Computed values

When CaYAlO4(100) surface (I4mm, No. 107) (against: InP) is calculated with band alignment (HSE06, as a correction to r2SCAN), the E_CBM − E_CBM(InP) at the HSE06 level is 3.64 eV, the E_v(InP) − E_v at the HSE06 level is 0.15 eV and the minimum band offset relative to InP (HSE06) is 0.15 eV.